With PBEsol ΔSCF on r2SCAN+rVV10 geometries, we obtain for a surface N atom (bonded to 3 Ti, and to Si of the adsorbate; 0.2 Å above the adsorbate-free surface's top heavy atom) beside the adsorbed product of the step N-H* + SiCl4 → N-SiCl3* + HCl on fully NH-covered TiN(111), with NH on the N sites that continue the bulk lattice (coverage = 1.08/nm2) (remark: its lab check passed, but had no case like this; an idealized termination; the product may have lower forms) a core-level N 1s binding energy (from the Fermi level, calibrated to one measured line) of 397.03 eV and a core-level N 1s binding-energy shift (relative to the substrate's own line) of -0.40 eV. Calculations on a surface N atom (bonded to 2 H and Si, and to Hf of the adsorbate; donating an H bond to N; level with the adsorbate-free surface's top heavy atom; one of 2 alike) beside intact adsorbed Hf(NMe2)4 on NH$_{2}$/NH-terminated β-Si$_{3}$N$_{4}$(10$\bar{1}$0) with 4.5 NH$_{2}$ nm⁻² and 4.5 NH nm⁻² (coverage = 0.76/nm2) with HSE06 ΔSCF on r2SCAN+rVV10 geometries (remark: its lab check passed, but had no case like this) yield a core-level N 1s binding energy (from the vacuum level of the adsorbate-free surface, calibrated to one measured line) of 402.37 eV and a core-level N 1s binding-energy shift (relative to the substrate's own line) of 0.96 eV. Calculations on an N atom (in C4H12N2Zr; bonded to 2 C and Zr; accepting an H bond from O) of the adsorbed product of the step O-H* + O-Zr(NMe2)3* → (O)2Zr(NMe2)2* + HNMe2 (earlier: Zr(NMe2)4 binds at O-H and loses NMe2 as HNMe2) on OH-terminated m-ZrO$_{2}$($\bar{1}$11) (4.5 bridging OH nm⁻²) (coverage = 0.75/nm2) with r2SCAN ΔSCF on r2SCAN+rVV10 geometries (remark: its lab check passed, but had no case like this; the product may have lower forms) yield a core-level N 1s binding energy (from the vacuum level of the adsorbate-free surface, calibrated to one measured line) of 402.31 eV. With HSE06 ΔSCF on r2SCAN+rVV10 geometries, we obtain for an N atom (bonded to 2 C and Hf, and to Ge of the surface; one of 2 alike) of intact adsorbed Hf(NMe2)4 on Ge(100)-p(2×2) (clean, buckled dimers) (coverage = 0.78/nm2) (remark: its lab check passed, but had no case like this) a core-level N 1s binding energy (from the vacuum level of the adsorbate-free surface, calibrated to one measured line) of 403.76 eV. With r2SCAN ΔSCF on r2SCAN+rVV10 geometries, we obtain for an N atom (bonded to 2 C and Ta, and to Al of the surface; N-C 1.48 to 1.49 Å, N-Ta 2.44 Å, N-surface Al 1.94 Å) of intact adsorbed Ta(NMe2)5 on Al$_{2}$O$_{3}$(0001) (α phase, clean surface) (coverage = 0.73/nm2) (remark: its lab check passed, but had no case like this; partly dissociated, with a bond stretched by over 18%; at best metastable, as a reacted form is lower) a core-level N 1s binding energy (from the vacuum level of the adsorbate-free surface, calibrated to one measured line) of 403.42 eV. With r2SCAN ΔSCF on r2SCAN+rVV10 geometries, we obtain for an N atom (bonded to 2 C and W, and to Hf of the surface; one of 2 alike) of intact adsorbed W(NtBu)2(NMe2)2 on hydroxylated monoclinic HfO$_{2}$($\bar{1}$11) surface (2.3 terminal OH/nm², 2.3 bridging OH/nm²) (coverage = 0.57/nm2) (remark: its lab check passed, but had no case like this; at best metastable, as a reacted form is lower) a core-level N 1s binding energy (from the vacuum level of the adsorbate-free surface, calibrated to one measured line) of 403.01 eV. With HSE06 ΔSCF on r2SCAN+rVV10 geometries, we obtain for a surface N atom (bonded to 2 H and Ga, and to Ga of the adsorbate; donating 2 H bonds to N; level with the adsorbate-free surface's top heavy atom) beside the adsorbed product of the step N-GaMe2* + NH3 → N-GaMe(NH2)* + CH4 (earlier: GaMe3 binds at N-H and loses Me as CH4) on GaN(10-10), with one NH2 on each top Ga and one H on each top N (coverage 1.01 per nm²) (remark: its lab check passed, but had no case like this; the product may have lower forms) a core-level N 1s binding energy (from the vacuum level of the adsorbate-free surface, calibrated to one measured line) of 402.69 eV and a core-level N 1s binding-energy shift (relative to the substrate's own line) of 1.50 eV. Calculations on an N atom (bonded to 2 C and As, and to Cu of the surface) of intact adsorbed As(NMe2)3 on bare (111)-oriented copper surface (coverage = 1.14/nm2) with PBEsol ΔSCF on r2SCAN+rVV10 geometries (remark: its lab check passed, but had no case like this) yield a core-level N 1s binding energy (from the Fermi level, calibrated to one measured line) of 399.06 eV.